Simulation summary

Ga2GeSiO7 [Cm]
functional: GW (G0W0 from PBE)
calculated minimum direct energy gap: 5.125 eV

Nb2O5 [Pbam], +0.75% biaxial strain in the (001) plane
functional: r²SCAN
calculated minimum direct energy gap: 3.052 eV
lab value: unstrained Nb2O5 (orthorhombic, Pbam): band gap 3.5 eV

NbSe<sub>2</sub>Br<sub>2</sub> [C2/m, #12]
functional: PBE+D3(BJ)
calculated minimum direct energy gap: 0.715 eV

LaAlO<sub>3</sub> [P3m1, #156]
functional: PBE0
calculated minimum direct energy gap: 4.974 eV
lab value: LaAlO3 (perovskite, R-3c): band gap 5.6 eV

vacancy-ordered double perovskite Cs<sub>2</sub>GeCl<sub>6</sub>
functional: WC
calculated minimum direct energy gap: 2.148 eV

ZrS<sub>2</sub>, 2D form, in-plane strain: +2%, biaxial
functional: GGA-PBE
calculated minimum direct energy gap: 1.708 eV

CdZnTe2 [P3m1], +2% biaxial strain in the (0001) plane, other dimensions held
functional: GLLB-SC
calculated minimum direct energy gap: 1.216 eV

GaB2N2P [P3m1], on the lattice of AlB2N2P
functional: HSE
calculated minimum direct energy gap: 2.309 eV

GaVC2 [Cm], biaxial ε∥ = +4.5%, (001) plane
functional: rev-vdW-DF2
calculated minimum direct energy gap: 0.552 eV

Sc<sub>2</sub>AlN<sub>3</sub> [C2/m, #12]
functional: LDA
calculated minimum direct energy gap: 1.157 eV

ordered CdSe<sub>0.25</sub>Te<sub>0.75</sub> [Pmm2, #25], (100) plane strained biaxially by -4.5%, remaining dimensions unchanged
functional: r2SCAN+rVV10
calculated minimum direct energy gap: 1.090 eV

Te<sub>3</sub>MoO<sub>12</sub> [P4/mmm, #123]
functional: GGA-PBEsol
remark: doubtful: the gap is so narrow that the bands may be crossed or inverted
calculated minimum direct energy gap: 0.024 eV